crystal & symmetry & case & theory & remark & result \\
\hline
tetragonal RbLi2F3 & I4/mmm & - & PET-MAD-S 1.6 (machine-learned potential) & - & energy of formation -3.1 eV per atom \\
Heusler ScCo2Sn & - & - & DFT-LDA & - & energy of formation -0.5 eV per atom \\
trigonal Ta2Ti4C3N3 & P3m1 & - & HSE06 hybrid DFT & - & density of states within about 0.4 eV of the Fermi level 0.240 states/eV per atom \\
AgCu2VSe4 & P-42m & - & PET-MAD-S 1.6 (machine-learned potential) & - & energy of formation -0.5 eV per atom \\
monoclinic PtMnTe4 & P2/m & - & rVV10 & not the ground state & energy of formation -0.2 eV per atom \\
tetragonal RbLiCdS2 & I-4m2 & - & GGA-PBEsol & - & hole mass (harmonic mean over directions) 0.678 m_e; shear modulus (Hill average) 14.30 GPa; Young's modulus (Hill average) 36.49 GPa; elastic constant C11 65.57 GPa; elastic constant C12 10.01 GPa \\
tetragonal MgZnGeSe4 & I-4 & - & GGA-PBEsol & - & volume 25 Å³ per atom \\
C2BiO3 & C2/m & -1.6% biaxial strain in the (100) plane & HSE06+D3 & - & lowest optical phonon at the zone centre (negative if imaginary) 59.74 cm⁻¹ \\
orthorhombic K2PdSe2 & Cmc21 & - & r2SCAN meta-GGA & without LO-TO splitting & top optical phonon 234 cm⁻¹ \\
Mo4C3 & Cmmm & - & r²SCAN+SOC & - & energy of formation -0.1 eV per atom \\
orthorhombic ZrNbWPd & Immm & under uniaxial strain of -2% in the [010] direction & GGA-PBEsol & - & volume 17 Å³ per atom \\
tetragonal Ag2Cu5 & I4/mmm & - & GGA-PBEsol & - & lattice constant a 2.755 Å; lattice constant c 23.76 Å; density 9.823 g/cm³; mean distance to the nearest neighbour 2.527 Å \\
trigonal TiCoS2 & P-31m & - & HSE06 hybrid DFT & - & largest spin moment on one atom 1.934 μB \\
tetragonal Ta3NbW2Mo2 & I4mm & - & MACE-MPA-0 (machine-learned potential) & - & transverse speed of sound in a polycrystal 2.405 km/s; elastic Debye temperature 313.6 K \\
rhombohedral NaLi2AsBr6 & R-3 & - & PET-OMat-S (machine-learned potential) & - & lowest optical phonon at the zone centre (negative if imaginary) 56.43 cm⁻¹ \\
Ir3Ge & I4/mcm & - & GGA-PBEsol & - & density of states within about 0.4 eV of the Fermi level 0.622 states/eV per atom; shear modulus (Hill average) 124.5 GPa; Young's modulus (Hill average) 329.7 GPa; elastic constant C11 490.3 GPa; elastic constant C12 210.3 GPa; elastic constant C13 227.1 GPa \\
K3Cu3Sb2 & R-3m & - & DFT-LDA & without LO-TO splitting & top optical phonon 264 cm⁻¹ \\
HfSeH2 & R3m & - & mBEEF & - & energy of formation -0.7 eV per atom \\
cubic Ir2CuTa & Fm-3m & - & r2SCAN meta-GGA & - & volume 15 Å³ per atom \\
tetragonal ZnPbP2 & I-42d & +1% (001) biaxial strain & HISS & - & volume 24 Å³ per atom \\
HfSiC2 & R3m & - & LAK & - & energy of formation -0.1 eV per atom \\
orthorhombic titanium(IV) phosphide (Ti3P4) & Pnma & - & r2SCAN meta-GGA & - & density of states within about 0.4 eV of the Fermi level 0.422 states/eV per atom \\
monoclinic Ag3SiF7 & Cm & +3% (100) biaxial strain & GGA-PBEsol & - & longest distance from F to its first shell of neighbours 2.223 Å; strain normal to the (100) plane -2.925 % \\
TaCo2Al & Fm-3m & - & optB88-vdW & - & lowest optical phonon at the zone centre (negative if imaginary) 175.4 cm⁻¹ \\
monoclinic Al3GaTeSe2S & Pm & - & rev-vdW-DF2 & doubtful: it includes the strain energy of another functional's geometry & energy of formation -0.7 eV per atom \\
monoclinic strontium gallate (SrGa2O4) & P21/m & - & GGA-PBEsol & doubtful & hole mass (harmonic mean over directions) 1.542 m_e \\
cubic LiAg3ZrSe4 & P-43m & - & r²SCAN+SOC & - & volume 26 Å³ per atom \\
tetragonal MnAl2 & P4/mmm & - & HSE06 hybrid DFT & doubtful & lowest optical phonon at the zone centre (negative if imaginary) 154.6 cm⁻¹ \\
Co7Au & Fm-3m & - & GGA-PBEsol & - & elastic constant C44 155.0 GPa; largest spin moment on one atom 1.686 μB; Poisson's ratio (Hill average) 0.303; longitudinal speed of sound in a polycrystal 5.717 km/s; transverse speed of sound in a polycrystal 3.042 km/s; elastic Debye temperature 450.9 K \\
hexagonal YOs & P63/mmc & - & DFT-LDA & - & calculated band gap 0.0 eV \\
orthorhombic Mg2SnZn2Te5 & Imm2 & constrained to the Cd2SnZn2Te5 lattice & GGA-PBEsol & - & lowest optical phonon at the zone centre (negative if imaginary) 23.39 cm⁻¹; mean electronic relative permittivity 8.383; long-wavelength refractive index (mean over directions) 2.895 \\
Mg2STe & R3m & - & PET-OMAD-S (machine-learned potential) & without LO-TO splitting & top optical phonon 362 cm⁻¹ \\